Simulation summary

We ran HSE06 (relaxed in HSE06) on the V_O+H complex in a-SnZnO with Sn:Zn = 1:1 (sample size 11 (sites that can act as electron traps), Fermi level at EC) (remark: a learned potential made the glass; not checked against measurements) and found that its proportion of sites with a stable charge of +1 is 82 % and its proportion of sites with a stable charge of -1 is 18 %.